Boltzmann equation in the hybrid HSE06, with Te's mass set to 79 predicts that CuCrTe₂ in R3m, #160 (temperature: 300, mass of: Te, mass: 79.0) has a mean width of the phonons, as a share of their frequency, at 300 K by the Boltzmann equation in HSE06, with one element's mass changed of 3.44 %, a share of the lattice thermal conductivity that is tunnelling between modes at 300 K by the Boltzmann equation in HSE06, with one element's mass changed of 2.40 %, a share of the heat-carrying phonons' scattering that is by four-phonon collisions at 300 K by the Boltzmann equation in HSE06, with one element's mass changed of 9.1 % and a free path beyond which half of the heat is carried at 300 K by the Boltzmann equation in HSE06, with one element's mass changed of 63.5 nm.

r²SCAN predicts that Cu2HgSiSeS3 in Pmn21 (carriers: holes, per-atom: 0.05) has a superconducting temperature with 0.05 holes per atom in r2SCAN of 0.0 K, a superconducting temperature by anisotropic theory with 0.05 holes per atom in r2SCAN of 0.0 K, an electron-phonon coupling λ with 0.05 holes per atom in r2SCAN of 0.203 and a logarithmic mean energy of the phonons that couple with 0.05 holes per atom in r2SCAN of 13.4 meV.